{"formula": "L12 Ni3Sn", "sg": "Pm-3m", "case": "(100) surface, ending in NiSn over 2 Ni", "xc": "r2SCAN meta-GGA", "electron work function [eV]": 4.4}